formula & case & functional & remark & result \\
\hline
CH2N(CH2)CHC* -> CH2N(CH)CHC* + H* on δ-Ni2Si(100) with Ni termination, in the b < a < c setting & - & rev-vdW-DF2 & - & r(C···H) of the scissile bond in the transition structure 1.97 Å; absolute value of the transition-state imaginary frequency, frozen slab 296 cm^-1; net atomic Bader charges summed over the adsorbate in the transition state -1.32 e; zero-point energy contribution to the forward activation barrier -0.17 eV \\
amorphous Si3N4 with 4.3 NH2 and 4.3 NH per nm² & reaction Mo(CO)6 → MoC6O6(NH2)* (in which the surface's Si-N bond parts, with what it took from the surface in brackets), 1.16 nm² cell & HSE06-D3(BJ)//r2SCAN+rVV10 & not checked against measurements; its edge-sharing tetrahedra may be unusually reactive; one patch of a glass that a learned potential made; the slab has a lower form & reaction energy from the separated reactants to the adsorbed products, with the surface annealed -0.71 eV \\
amorphous phase of In-Ga-Zn-O with 2:3:1 cation stoichiometry & In atom (bonded to 6 O; 3.51 Å from the defect) at an O vacancy (charge 0; the missing O was bonded to 1 In and 2 Ga; nearest metals In at 1.4 Å, Ga at 2.0 Å, Ga at 2.5 Å, Zn at 3.5 Å and Ga at 3.5 Å) & HSE06 on r2SCAN geometries & such values missed their lab check, which had only other elements; a learned potential made the glass & indium-115 quadrupolar coupling C_Q 125 MHz \\
pristine monoclinic HfO2(-111) & one impact of a neutral 25 eV Ar atom, incident along the normal, on a line that passes 0.80 Å from O 1.2 Å below the top and 1.59 Å from Hf 1.2 Å below the top, slab at 0 K, at the moment of the greatest force on the projectile & r2SCAN+rVV10 on r2SCAN geometries & not checked against measurements; one trajectory, not a mean & E_pot relative to the resting slab plus the isolated projectile 12.83 eV \\